Computed values

crystal, symmetry, case, functional, remark, result, experimental value
CsIF2, #166, -, HLE17, -, conduction-band effective mass 1.45 m_0, -
Bi2Si2O7, #227, -, MACE-MPA-0 (machine-learned potential), -, formation energy per atom -2.0 eV per atom, -
WTi2Ge2Si4, #12, -, r2SCAN, -, electronic density of states near the Fermi level (within about 0.2 eV) 0.412 states/eV per atom, -
InSb, #53, [001] axis strained uniaxially by +3%, r2SCAN, -, electronic density of states near the Fermi level (within about 0.4 eV) 0.522 states/eV per atom; axial stress under uniaxial loading (tensile positive) 2.080 GPa, -
BaCoNi3O8, #166, keeping the CaCoNi3O8 lattice, CHGNet 0.3.0 (machine-learned potential), -, bulk modulus 164 GPa, -
Mg2RuH6, #225, -, r2SCAN, -, conduction-band effective mass 0.71 m_0, -
KTi2NbO6, #12, -, HSE06, -, computed band-gap energy 1.4 eV, -
Pd10CdGaAs2, Pmmm, +1% biaxial strain in the (100) plane, r²SCAN+rVV10, -, electronic density of states near the Fermi level (within about 0.4 eV) 0.297 states/eV per atom, -
As8Te3, R-3m, -, optB88-vdW, doubtful: it includes the strain energy of another functional's geometry, formation energy per atom 0.1 eV per atom, -
ScLaSe3, #11, -, HSE06, -, volume per atom 27 A^3/atom, -
CClN, #59, pressurized to 1.5 GPa, DD-r²SCANH, -, "computed direct gap E_g,dir 9.626 eV", -
SiO2, #1, [100] axis strained uniaxially by +2%, PBEsol, doubtful: it relaxed to a cell whose proportions differ from the given one's by over 8%, conduction-band effective mass 0.59 m_0, "SiO2 (amorphous): electron mass = 0.5 m_e (film, tunnelling effective mass, thermally grown thin oxide, Fowler-Nordheim tunnelling)"
Na2InGaTe4, #121, -, LDA, doubtful: it includes the strain energy of another functional's geometry, formation energy per atom -0.5 eV per atom, -
CoPt4Ni3, #139, -, TPSS, -, formation energy per atom -0.1 eV per atom, -
MgGa, #12, "+1.6% strain along the [001] axis, no transverse cell relaxation", r2SCAN, -, average distance from each atom to its closest neighbor 2.855 Å; shortest center-to-vertex distance in the Mg coordination polyhedron 2.890 Å; largest Mg–ligand distance in the first coordination shell 3.319 Å, -
In5AlP4Sb2, #8, -, PET-OMAD-S (machine-learned potential), -, frequency of the lowest Γ-point optical mode (negative values denote imaginary frequencies) 36.30 cm^-1, -
antifluorite K2OsBr6, -, [111] axis strained uniaxially by -1%, MACE-MPA-0 (machine-learned potential), -, energy relative to the unstrained structure 0.151 meV per atom; axial stress under uniaxial loading (tensile positive) -0.143 GPa, -
CoPt6In, #123, biaxially strained by +0.5% in the (001) plane, PBEsol, not the ground state, volume per atom 15 A^3/atom, -
YAuZn4, #216, keeping the YRhZn4 lattice, PBEsol, -, reflectance (589 nm) 68.38 %; RI at 589 nm 3.205; k at 589 nm 4.781; RI at 193 nm 1.017; k at 193 nm 1.938, -
Pt5Zn, #123, -, HSE06, -, computed band-gap energy 0.0 eV, -
FeB-type MnB, #62, biaxially strained by +0.75% in the (010) plane, LDA, -, net magnetization 0.9 μ_B/atom, unstrained MnB (Pnma): saturation moment per atom = 0.96 μB (extrapolated to 0 K)
AlO, #44, biaxially strained by -3% in the (010) plane, PBEsol, doubtful, conduction-band effective mass 0.51 m_0, -
ScSiS3, #162, -, rVV10, -, formation energy per atom -1.3 eV per atom, -
MgZnMo2As4, P-3m1, -, MACE-MPA-0 (machine-learned potential), doubtful: it relaxed to a cell whose proportions differ from the given one's by over 8%, volume per atom 18 A^3/atom, -